compound & symmetry & theory & remark & highest phonon wavenumber at q = 0 (without LO–TO splitting) [1/cm] \\
\hline
tetragonal Ca4PTe2Cl & I4/mmm & DFT-PBEsol & without LO-TO splitting & 297 \\